Computed values

Within r2SCAN meta-GGA, Cu2MgSr2 [#127] is found to have a volume of 27.0 Å³ per atom.